{"formula": "an O vacancy with added N near the interface of amorphous Al2O3 on amorphous InGaZnO4", "case": "1.6 Å into the amorphous InGaZnO4 from interface 2", "xc": "HSE06", "remark": "one site in one model; includes a wider rearrangement of the stack; a lower structure may be missing; an unsure charge correction; not checked against measurements", "ΔE of the passivation reaction with N2 molecules as reference, EF = midgap of a-InGaZnO4 (ΔE < 0 exothermic) [eV]": -0.18, "reaction energy of passivation by NH3 with release of 3/2 H2, Fermi level at midgap of amorphous InGaZnO4 (negative = exothermic) [eV]": 0.93}
{"formula": "defect complex of an oxygen vacancy and an added nitrogen atom near the a-HfO2/a-In3GaZn2O8 heterointerface", "case": "in the amorphous In3GaZn2O8, 0.5 Å away from interface 1", "xc": "HSE06", "remark": "one site in one model; a lower structure may be missing; the passivant doesn't stay bonded at the defect; includes a wider rearrangement of the stack; not checked against measurements", "ΔE of the passivation reaction with N2 molecules as reference, EF = midgap of a-In3GaZn2O8 (ΔE < 0 exothermic) [eV]": 0.26, "reaction energy of passivation by NH3 with release of 3/2 H2, Fermi level at midgap of amorphous In3GaZn2O8 (negative = exothermic) [eV]": 1.37}